Calculated properties

Formula; System; Method; Remark; Result
interstitial Cl in amorphous InGaZnO4 of low density (4.75 g/cm³); at a site where it rests at charge -1 as a chloride ion, with Cl bonded to In at 2.60 Å, Zn at 2.71 Å, Fermi level at the conduction band minimum, against ½Cl2; HSE06 (relaxed in HSE06); "a learned potential made the glass; not checked against measurements; one site in one model"; formation energy (charge -1) -1.51 eV
interstitial H near the orthorhombic Hf0.5Zr0.5O2(100)/amorphous Al2O3 interface; 1.4 Å into the amorphous Al2O3 from interface 1, bonded to 1 O at charge +1, bonded to 1 Hf + 1 Zr at charge -1, Fermi level at the VBM of orthorhombic Hf0.5Zr0.5O2, against H2 molecules; r2SCAN; "one site in one model; the H stays a proton, with its electrons on the stack's own atoms; not checked against measurements"; formation energy (charge 0) 1.54 eV
Mo(CH3C(CH2)(CH3)N)((CH3)3CN)(N(CH3)2)2 adsorbed on Si-terminated Mo5Si3(110); -; rev-vdW-DF2; this method missed its lab check; formation energy (against Mo(s), CH4(g), NH3(g) and H2(g)) 8.38 eV
water molecule added to amorphous indium–zinc oxide (In:Zn = 1:3), either intact or as two hydroxyl groups; at a site beside a void where it rests at charge 0 as two hydroxyls, with O bonded to Zn at 2.00 Å, In at 2.14 Å, Zn at 2.15 Å, and O bonded to Zn at 1.94 Å, Zn at 2.02 Å, Zn at 2.10 Å, Fermi level at the conduction band minimum, against water vapour; HISS; "a learned potential made the glass; not checked against measurements, and a related check on crystals missed; without dispersion; one site in one model"; formation energy (charge 0) -1.49 eV